According to r2SCAN+SOC, a neutral selenium-on-molybdenum antisite defect (site 2 of 3) in trigonal TaMo3Se7Te (P3m1, no. 156) (36-atom supercell, elemental reference states) (remark: doubtful: it includes the strain energy of another functional's geometry) has a defect formation enthalpy ΔHf of 4.84 eV. At the rev-vdW-DF2 level, a thin film exposing the (110) face of W5As4 (thickness ≈ 14 Å) shows an E_vac − EF of 4.29 eV.